Calculated properties

At the DFT-r2SCAN level, Pd on Si's site in diamond cubic Si in Fd-3m (charge 0) (remark: such values missed their lab check; the ground state's spin is unsure; one k-point can split like atoms by about 0.3 eV; the frozen core may make Si's shifts 10 to 20% too large) shows an initial-state Si 2p core-level binding energy shift relative to pristine bulk, averaged over 2 atoms at 4.0 Å from the defect center (highest value among 3 inequivalent site types at that distance) of -0.01 eV.